First-principles data

Crystal; Symmetry; Theory; Result
cubic ScRh2In; Fm-3m, cubic; HSE06; calculated band gap 0.00 eV
orthorhombic Cs2Sr3Ti4O11F2; Fmm2, orthorhombic; HSE06; calculated smallest direct gap 3.18 eV